DFT results

With r²SCAN with HSE06 band edges, we obtain for a cobalt atom occupying a tantalum lattice site in orthorhombic N₅Ta₃ (Cmcm, No. 63) (on the 4c site with 6 N neighbours at a mean 2.08 Å) (remark: less sure for a partly filled d or f shell; this method missed its lab check) a charge-state transition level (2+/3+) referenced to the VBM of 1.10 eV, a charge-state transition level (2+/3+) under the CBM of 1.17 eV, a charge-state transition level (2-/2+) referenced to the VBM of 1.21 eV, a charge-state transition level (2-/2+) under the CBM of 1.06 eV, a charge-state transition level (3-/2-) referenced to the VBM of 1.31 eV and a charge-state transition level (3-/2-) under the CBM of 0.96 eV. With HSE06, we obtain for a magnesium atom occupying a silicon lattice site next to a boron atom occupying a silicon lattice site in 4H-CSi (4H polytype, charge -2, spin 1/2, on the quasi-cubic site of Si and the quasi-cubic site of Si, about C1 symmetry, nucleus: C with 1 B at 1.78 Å and 3 Si at 1.88 to 1.90 Å, 2.63 Å from the atom with the most spin) a carbon-13 contact hyperfine coupling of 53.5 MHz, a ¹³C anisotropic hyperfine parameter b (A∥ = a + 2b) of 8.28 MHz, a spin density integrated over the atom's Voronoi cell of 0.083 electrons, a s-orbital spin population in the atom's PAW sphere of 0.009 electrons and a PAW-sphere p spin population of the atom of 0.046 electrons. With r²SCAN molecular dynamics, we obtain for the recoil ejection of O from the surface of bare amorphous InGaZnO₄ (kick along the outward normal to the O atom, which has 2 O-Ga bonds to the surface and lies 0.38 Å below the highest atom, 1.16 nm² cell at 0 K, one trajectory after a recoil of 7.416 eV) (remark: a learned potential made the glass) an increase in potential energy at t = 5.94 fs of 1.82 eV, an increase in potential energy at t = 13.4 fs of 4.44 eV, an increase in potential energy at t = 23.64 fs of 5.39 eV, an increase in potential energy at t = 33.7 fs of 5.80 eV, an increase in potential energy at t = 49.91 fs of 6.18 eV and an increase in potential energy at t = 65.3 fs of 6.34 eV. With PBEsol ΔSCF on r²SCAN geometries, we obtain for a carbon atom occupying an arsenic lattice site next to an arsenic-on-gallium antisite defect in zinc-blende AsGa (F4̄3m, No. 216) (charge -1, atom: Ga with 1 C at 2.05 Å and 3 As at 2.49 to 2.52 Å, 2.0 Å from the defect) (remark: such values missed their lab check, which had only other elements; one k-point can split like atoms by about 0.3 eV) a Ga 2p binding energy shift with respect to the pristine bulk of -0.30 eV. With r²SCAN-D4//rev-vdW-DF2, we obtain for gaseous Y2(OtBu)2(C5H5)4 in the saturated vapor over solid Y2(OtBu)2(C5H5)4 (molecular crystal, space group P21/c, 2 formula units per primitive cell, hypothetical packing copied from the Er analogue) (remark: the same calculation in rev-vdW-DF2 missed its lab check on differences between like compounds; melting and decomposition are ignored; this method overstates metal-organics' vapor pressures, on average over tenfold; a very soft mode may overstate the entropy and pressure) a mole fraction at the temperature giving a vapor pressure of 1 Torr of 0.34. Calculations on a silicon atom occupying a boron lattice site next to a carbon atom occupying a boron lattice site in c-BN (charge +1, spin 1/2, about Cs symmetry, nucleus: Si with 4 N at 1.63 to 1.69 Å, part of the defect, 2.84 Å from the atom with the most spin) with HSE06 (remark: this charge is never the stable one) yield a spin density integrated over the atom's Voronoi cell of 0.005 electrons, a s-orbital spin population in the atom's PAW sphere of -0.001 electrons and a Nd↑ − Nd↓ in the atom's PAW sphere of 0.004 electrons. With ωB97M-V//r²SCAN+rVV10, we obtain for the reaction CH3(g) + H* → CH4(g) (abstraction by a radical) at a surface N adatom on H-covered AlN(0001)-2×2 with N adatoms (1.00 nm² cell) (remark: not checked against measurements) a reaction energy from separated reactants to separated products of 0.46 eV, a reaction energy ΔE, separated reactants → adsorbed products (before desorption) of 0.37 eV and a desorption energy of the gas-phase product of 0.09 eV. Calculations on the band of the antisymmetric Si-N stretch of N bonded to Hf and two Si (one mode per cell) at the reacting site after the step N-H* + N-Hf(NH2)3* → (N)2Hf(NH2)2* + NH3 (earlier: HfCl4 binds at N-H and loses Cl as HCl, then NH3 replaces the grafted group's Cl with NH2, releasing HCl (three times)) on β-Si₃N₄(0001) covered with NH₂ (6.0 nm⁻²) and NH (6.0 nm⁻²) (1.5 nm² cell) with r²SCAN+rVV10 (remark: such values missed their lab check in r2SCAN+rVV10; the product may have lower forms) yield a harmonic vibrational wavenumber ν̃ of 1128 cm-1 and a harmonic frequency with H replaced by D of 1128 cm-1.